tetragonal Al3NAs2 (space group No. 119) by evGW@r2SCAN → calculated bandgap 1.3 eV
alpha-zinc pyrovanadate (space group No. 15), +3% isotropic strain within the (001) plane by r2SCAN meta-GGA (remark: without LO-TO splitting) → highest-frequency Γ mode without LO–TO splitting 966 cm⁻¹